[PBEsol with a finer k-mesh on r2SCAN+rVV10 geometries] ferroelectric o-phase (Pca21) HfO2 (001) layer between two grounded Ti-terminated TiN (111) contacts, 8 cation planes thick, rock-salt TiN strained to fit the film, abrupt single-domain model, polarization counted from cubic fluorite, polarized from bottom to top, with one O moved from the film's outermost layer into the electrode at the top interface, one per 79 Å², neutral cell (remark: the same calculation in r2SCAN+rVV10 missed its lab check; an electrode reconstructed; the defect may be spread over several sites): energy to remove that O from the film and insert it into the electrode = -0.02 eV